First-principles data

## intermediate of the gas-phase ligand exchange Ir(hfac)(CO)2 + BH3 → IrH(CO)2 + BH2OC(CF3)(CHC(CF3)(O)), singlet, with both the old and the new bonds; hfac: hexafluoroacetylacetonate
ωB97X-D3(BJ) results
length of the Ir–O bond that is cleaved in the reaction: 2.09 Å
Mayer bond order (MBO) of the Ir–O bond cleaved during the reaction: 0.30
length of the B–H bond that is cleaved in the reaction: 1.28 Å
Mayer bond order (MBO) of the B–H bond cleaved during the reaction: 0.72
d(Ir–H) for the bond formed by the reaction: 1.91 Å
Mayer bond order for the iridium–hydrogen bond established in the course of the reaction: 0.25

## gallium zinc oxide (amorphous, 1 Ga per 5 Zn), O atom (bonded to 1 Ga and 3 Zn; to 1 Ga and 2 Zn without the defect; 2.50 Å from the defect) at an O vacancy holding two H (charge +2; as one H on metal and a hydroxyl; the missing O was bonded to 1 Ga and 3 Zn; nearest metals Ga at 1.7 Å, Zn at 2.1 Å, Zn at 2.1 Å, Zn at 2.3 Å and Zn at 3.4 Å)
DFT-r2SCAN results
remark: such values missed their lab check; a learned potential made the glass
oxygen-17 quadrupolar coupling C_Q: -3.35 MHz
EFG asymmetry parameter η: 0.82

## In3AlAs4 (space group P-43m), K on Al's site, an ordered alloy
DFT-HSE06 results
remark: spin-orbit coupling matters here, and is left out; a charge may not be stable
trap level E$_{t}$ − E$_{v}$ (1+/0): 0.11 eV
trap depth E$_{c}$ − E$_{t}$ (1+/0): 0.93 eV
trap level E$_{t}$ − E$_{v}$ (0/1-): 0.52 eV
trap depth E$_{c}$ − E$_{t}$ (0/1-): 0.52 eV
trap level E$_{t}$ − E$_{v}$ (1-/2-): 0.63 eV
trap depth E$_{c}$ − E$_{t}$ (1-/2-): 0.41 eV

## 2H-WSe$_{2}$ (P63/mmc) substitutionally doped with tellurium to 6.7×10²⁰ cm⁻³ (2.08% of the selenium sites), bulk layered material, ordered neutral dopants, lattice constants fixed at pristine r2SCAN+rVV10 values, SOC neglected
LAK on r2SCAN+rVV10 geometries results
remark: not checked against measurements
Ω$_{cell}$ × rms electron–dopant matrix element M$_{kk}$′ for k and k′ 0.64 Å⁻¹ apart at 0.01 eV from the band edge: 15 eV Å³

## β-Si$_{3}$N$_{4}$(10$\bar{1}$0) with surface group densities of 4.5 nm⁻² for NH$_{2}$ and 4.5 nm⁻² for NH, etch step (*N)3Si(OH) + H2O(g) + H2O(g) → (*N)2Si(OH)2 + *NH + H2O(g) (H2O breaking the Si-N back bond, with a second H2O as the proton's relay), supercell cross-section 1.32 nm²
HSE06-D3(BJ)//r2SCAN+rVV10 with a CCSD(T) cluster correction results
remark: not checked against measurements; a better way to the gas may need less
desorption energy of the gas-phase product: 0.29 eV

## vacant Al site close to the coherent, pseudomorphic Al$_{0.5}$Ga$_{0.5}$N/GaN(0001) interface, 6.0 Å into the Al0.5Ga0.5N from interface 2, the N face, (000-1), of GaN against Al0.5Ga0.5N, at a site bonded to 4 N, Fermi level at the VBM of GaN, against fcc Al
HISS results
remark: one site in one model; a broken-symmetry spin state; a hybrid's energy for a metal is a doubtful reference; not checked against measurements
E$_{f}$ (q = +1): 8.82 eV

## PH$_{2}$(ads) → PH(ads) + H(ads) on the Rh(100) surface
optB88-vdW//rev-vdW-DF2 results
remark: not checked against measurements
energy of reaction with all species adsorbed separately: -1.34 eV

## amorphous Ga-Zn oxide (Ga:Zn = 1:2), O atom (bonded to 1 Ga and 3 Zn; 3.64 Å from the defect) at an O vacancy (charge 0; the missing O was bonded to 1 Ga and 3 Zn; nearest metals Zn at 1.4 Å, Zn at 1.8 Å, Zn at 1.8 Å, Ga at 3.2 Å and Zn at 3.2 Å)
HSE06 on r2SCAN geometries results
remark: such values missed their lab check; a learned potential made the glass; includes a lasting rearrangement of the glass; the sign means little, as η is near 1
oxygen-17 quadrupolar coupling C_Q: -2.74 MHz